When SrLa5F17 (space group P1) is calculated with r2SCAN, the highest polar longitudinal frequency is 458 cm-1.

When SnN₂Se₂ (space group C2/m) is calculated with r2SCAN and r2SCAN+rVV10, the highest polar longitudinal frequency is 263 cm-1.

When Li2O (space group Fm-3m) is calculated with r2SCAN, the highest polar longitudinal frequency is 734 cm-1.

When bridgmanite (magnesium metasilicate) (space group Pnma) is calculated with r2SCAN, the highest polar longitudinal frequency is 945 cm-1.

When BaMn(BO3)2 (space group R-3) is calculated with r2SCAN+U and HSE06, the highest polar longitudinal frequency is 1367 cm-1.

We ran r2SCAN and r2SCAN+rVV10 on Cd₂TeSe (space group R3m) and found that its highest polar longitudinal frequency is 196 cm-1. Measurements on CdSe0.5Te0.5 (alloy, wurtzite, P63mc) find a zone-centre LO phonon of 157 cm⁻¹ (single crystal, 300 K, CdTe-like mode, average of A1 and E1, far-infrared reflectivity).

When NdSeF (space group P4/nmm) is calculated with r2SCAN, the highest polar longitudinal frequency is 393 cm-1.

We ran r2SCAN+U and HSE06 on Y₂CrSbO₇ (space group Imma) and found that its highest polar longitudinal frequency is 784 cm-1.

When SnMoF₆ (space group C2/m) is calculated with r2SCAN+U and HSE06 (remark: has imaginary modes), the highest polar longitudinal frequency is 632 cm-1.

We ran r2SCAN on Zn₃GaAlSe₆ (space group R3) and found that its highest polar longitudinal frequency is 363 cm-1.

When NaY(PO₄)F (space group C2/m) is calculated with r2SCAN, the highest polar longitudinal frequency is 1177 cm-1.

When CaY₂ZrO₆ (space group R3) is calculated with r2SCAN, the highest polar longitudinal frequency is 658 cm-1.

We ran r2SCAN on MgGa₂SnN₄ (space group I-42m) and found that its highest polar longitudinal frequency is 720 cm-1.

When BaY₂NiO₅ (space group Immm) is calculated with r2SCAN+U and HSE06, the highest polar longitudinal frequency is 801 cm-1.

When Sr₂CrTaO₆ (space group I4/m) is calculated with r2SCAN+U and HSE06, the highest polar longitudinal frequency is 781 cm-1.

When Sr₆SnO₈ (space group Fm-3m) is calculated with r2SCAN, the highest polar longitudinal frequency is 509 cm-1.

When Be₂TeS (space group I-42d) is calculated with r2SCAN, the highest polar longitudinal frequency is 578 cm-1.

When CoAl2Cr3S8 (space group R3m) is calculated with r2SCAN and HSE06, the highest polar longitudinal frequency is 456 cm-1.

We ran r2SCAN+U and HSE06 on NbVO4 (space group P21/c) and found that its highest polar longitudinal frequency is 833 cm-1.

We ran r2SCAN and r2SCAN+rVV10 on WMo2Se6 (space group P3m1) and found that its highest polar longitudinal frequency is 355 cm-1.

We ran r2SCAN and r2SCAN+rVV10 on Ba₂Ag₂HfSe₅ (space group C2/m) and found that its highest polar longitudinal frequency is 211 cm-1.

We ran r2SCAN on AgPN2 (space group I-42d) and found that its highest polar longitudinal frequency is 1131 cm-1.

We ran r2SCAN on Sr2P2O7 (space group Pnma) and found that its highest polar longitudinal frequency is 1207 cm-1.

We ran r2SCAN and r2SCAN+rVV10 on Ba₂BiInS₅ (space group Cmc2₁) and found that its highest polar longitudinal frequency is 347 cm-1.

We ran r2SCAN on silver tellurite (space group P2₁/c) and found that its highest polar longitudinal frequency is 699 cm-1.

We ran r2SCAN on Sm₂GeB₂O₈ (space group Pbcn) and found that its highest polar longitudinal frequency is 1149 cm-1.

We ran r2SCAN+U and HSE06 on CaSnVO₅ (space group C2/c) (remark: has imaginary modes) and found that its highest polar longitudinal frequency is 854 cm-1.

When LiDyP4O12 (space group C2/c) is calculated with r2SCAN, the highest polar longitudinal frequency is 1338 cm-1.

We ran r2SCAN+U and HSE06 on elpasolite Rb₂NaCrF₆ and found that its highest polar longitudinal frequency is 583 cm-1.

We ran r2SCAN and r2SCAN+rVV10 on LiC₅H₃O₄N₂·H₂O (space group P1) and found that its highest polar longitudinal frequency is 3571 cm-1.

We ran r2SCAN and HSE06 on brannerite-type copper metavanadate (space group C2/m) and found that its highest polar longitudinal frequency is 988 cm-1.

We ran r2SCAN and HSE06 on CuS₂O₇ (space group P-1) and found that its highest polar longitudinal frequency is 1381 cm-1.